We ran PW6B95-D3(BJ)//ωB97X-D3(BJ) on the product complex of the gas-phase ligand exchange TaBr5 + AlH3 → TaHBr4 + AlH2Br (singlet) (remark: not checked against measurements) and found that its enthalpy at 298 K relative to the separated reactants is -165.6 kJ/mol.

We ran r2SCAN+rVV10 on an isolated slab with 6 metal-atom layers built from bulk ferroelectric Pca21 Hf₀.₅Zr₀.₅O₂ in the (010) orientation (polar axis c, Hf and Zr in alternate planes, in-plane lattice relaxed, with areas as cut, bare) (remark: not checked against measurements) and found that its mean bond length of O bound to 2 cations (at the surface) is 1.98 Å, its mean Bader charge of O bound to 2 cations (at the surface) is -1.22 e, its mean bond length of O bound to 4 cations (at the surface) is 2.23 Å and its mean Bader charge of O bound to 4 cations (at the surface) is -1.37 e.

When a Zn atom (bonded to 4 O; 3.15 Å from the defect) at interstitial H (charge +1; as a hydroxyl; nearest metals Zn at 2.4 Å, In at 2.5 Å, Ga at 2.5 Å, Ga at 2.5 Å and Zn at 2.6 Å) in amorphous In-Ga-Zn oxide (In:Ga:Zn = 2:1:2) is calculated with HSE06 on r2SCAN geometries (remark: such values missed their lab check; a learned potential made the glass), the quadrupole coupling C_Q of ⁶⁷Zn is 33.1 MHz.

When the reaction SiH3(NSi2H6) → SiH2(NSi2H6)* + H* on Cu(111) (clean surface) (0.88 nm² slab cell, gas phase at 10 Pa) is calculated with transition-state theory on r2SCAN+rVV10 (remark: this method missed its lab check on sticking probabilities; assumes that the H is carried off), the log10 of the net rate per site in s⁻¹, ignoring competing reactions (150 °C) is 4.4, the log10 of the net rate per site in s⁻¹, ignoring competing reactions (250 °C) is 4.3, the log10 of the net rate per site in s⁻¹, ignoring competing reactions (350 °C) is 4.3 and the log10 of the net rate per site in s⁻¹, ignoring competing reactions (450 °C) is 4.3.

We ran r2SCAN on r2SCAN+rVV10 geometries on one N2 molecule in borophosphosilicate glass with three B and two P to 14 Si (modelled as Si28B6P4O75) (at one cell's lowest site, centred 2.82 Å from the nearest atom of the undisturbed glass, closest contact N to O 2.91 Å) (remark: not checked against measurements; the glass is a bond-switching model) and found that its solution energy (from the free gas, negative if bound) is 0.05 eV.

When interstitial Cl in amorphous In-Ga-Zn oxide (In:Ga:Zn = 10:1:1) (at a site where it rests at charge -1 as a chloride ion, with Cl bonded to In at 2.48 Å, In at 2.51 Å, Fermi level at the conduction band minimum, against ½Cl2) is calculated with HSE (remark: a learned potential made the glass; not checked against measurements; one site in one model; includes a lasting rearrangement of the glass), the formation energy (charge -1) is -0.88 eV.

When a near-interface Si dangling bond with two C and one N back-bonds at nitrided SiO₂ on 4H-SiC(11-20) (0.6 Å into the 4H-SiC from interface 1, total charge 0, reaction: Si-H → bare Si + H in a nearby bond) is calculated with RPBE (remark: one path at one site in one model; the bonds that change differ from those named; the same calculation in HSE06 missed its lab check), the forward barrier is 3.04 eV, the reverse barrier is 0.51 eV and the reaction energy (final less initial state) is 2.53 eV.

We ran HSE on a Pb atom occupying a Si lattice site in alpha-quartz silicon dioxide and found that its distance from the Pb atom to its nearest neighbour, O (charge -2) is 2.17 Å and its displacement of the Pb atom from the lattice site (charge -2) is 0.73 Å.

We ran r²SCAN on off-center substitutional C at the Mo site in Mo₅Si₃ (pentamolybdenum trisilicide) in I4/mcm, tetragonal (Mo site, Wyckoff 4b) and found that its relaxation volume (192-site supercell) is -6.5 Å³, its distance from the defect atom to the nearest Si atom is 1.97 Å, its displacement of the C defect atom from the center of its site is 1.11 Å and its Bader charge of the C defect atom is -1.60 e.

When the reaction [C4H9O3P]* + Ru(tmm)(CO)3 → [C4H9O3P]Ru(tmm)(CO)2* + CO (Ru(tmm)(CO)3 = tricarbonyl(trimethylenemethane)ruthenium) at a full inhibitor layer of butylphosphonic acid (bound by BuPO3H2 → PC4H10O3* + H*; 3.8 per nm²) on bare C54-TiSi2(001) (1.57 nm² cell) is calculated with optB88-vdW//r2SCAN+rVV10 (remark: not checked against measurements; the slab has a lower form), the transition-state energy (relative to the separated reactants) is 1.16 eV, the activation barrier (from the adsorbed state) is 2.10 eV, the reaction energy (from the separated reactants to the adsorbed products) is 0.99 eV and the reaction energy (from the separated reactants to the separated products) is 0.89 eV.

When an O atom (bonded to 2 In, 1 Ga and 1 Zn at 1.86 to 2.32 Å) in low-density a-InGaZnO₄ (ρ = 5.53 g/cm³) (pristine, quenched model 7) is calculated with r2SCAN with semicore states (remark: such values missed their lab check; a learned potential made the glass), the quadrupole coupling C_Q of ¹⁷O is 4.48 MHz.

We ran ωB97X-D3(BJ) on gaseous CdCl2⁺ (doublet, cation of: cadmium dichloride) and found that its harmonic wavenumber (mode 1 of 4 in ascending order) is 55 cm-1, its harmonic wavenumber (mode 2 of 4 in ascending order) is 61 cm-1, its harmonic wavenumber (mode 3 of 4 in ascending order) is 213 cm-1 and its harmonic wavenumber (mode 4 of 4 in ascending order) is 431 cm-1.

We ran ωB97M-V/C-PCM//B3LYP-D4 on the attack of H₃PO₄(aq) that breaks the Si–N bond of Si(NHSiH₃)(NH₂)₂-NH₂ (a cluster representing silicon nitride) (3 added explicit waters, c(etchant) = 1 mol/L, along the associative path) (remark: this method missed its lab check; the change with temperature is unreliable; ωB97M-V's Si-N barriers are far below those from measured etch rates) and found that its log10 of the Eyring rate per bond in s⁻¹ (80 °C, 1 mol/L of etchant) is 6.0 and its log10 of the Eyring rate per bond in s⁻¹ (160 °C, 1 mol/L of etchant) is 7.1.

We ran RPBE//rev-vdW-DF2 on the reaction cyclo[CH(SiCl2)CHCHCHCH]* → cyclo[CH(SiCl)CHCHCHCH]* + Cl* on Si-terminated hexagonal MoSi2(10-11) and found that its activation barrier from the adsorbed reactant is 0.17 eV.

We ran harmonic transition-state theory on RPBE//rev-vdW-DF2 on the reaction Ti(CH3)Br3* + H* → TiBr3* + CH4* on Al-terminated γ-TiAl(110) (remark: may include the slab's own magnetism; a much lower path may exist) and found that its log10 of the backward rate constant in s⁻¹ (300 °C, per site at unit coverages) is -3.5.

When an O vacancy holding two H (charge +1; as H2; the missing O was bonded to 3 Ga; nearest metals Ga at 2.2 Å, Ga at 2.2 Å, Ga at 2.5 Å, In at 3.5 Å and Ga at 3.7 Å) in amorphous In-Ga oxide (In:Ga = 1:5) is calculated with HSE (remark: not checked against measurements; a learned potential made the glass; it may ionize in a larger cell), the energy relative to the mean of the two neighbouring charge states (positive if this form is never stable) is 1.26 eV.